Simulation summary

| Crystal | Symmetry | Case | Functional | Calculated smallest direct gap [eV] |
|---|---|---|---|---|
| BaMg2O3 | Immm | +1.6% biaxial strain in the (100) plane | DFT-LDA | 3.173 |
| ordered Mg0.5Zn0.5Se | No. 160 | under biaxial strain of -3% in the (0001) plane | optPBE-vdW | 1.603 |